trigonal Ac3Al4Si6 (P-3m1) | r²SCAN | Fermi-level DOS projected onto Ac 6d orbitals (per eV per Ac atom) 0.50 | Fermi-level DOS projected onto Ac 5f orbitals (per eV per Ac atom) 0.11 | Fermi-level DOS projected onto Al 3p orbitals (per eV per Al atom) 0.13 | Fermi-level DOS projected onto Si 3p orbitals (per eV per Si atom) 0.15
tetragonal Ti3FePd12 (P4/mmm) | r²SCAN | Fermi-level DOS projected onto Ti 3d orbitals (per eV per Ti atom) 0.19 | Fermi-level DOS projected onto Fe 3d orbitals (per eV per Fe atom) 0.31 | Fermi-level DOS projected onto Pd 4d orbitals (per eV per Pd atom) 0.046